alpha-Al2O3, Ir on the Al site, N↑ − N↓ equivalent to 3 μB at q = +3 and 2 μB at q = +2 | DFT-r2SCAN (remark: one charge would lose its carrier to a band; this method missed its lab check) | (2+/3+) charge transition level above the VBM -0.18 eV | (2+/3+) charge transition level below the CBM 7.33 eV
molecular N2 at an interstitial site in a-In2O3, site: beside a void, form at q = 0: N2 molecule, metal bonds: none on either N, EC − EF = 0 eV, reference: N2(g) | DD-PBE0 (remark: a learned potential made the glass; not checked against measurements; without dispersion; one site in one model) | ΔEf (charge 0) 1.13 eV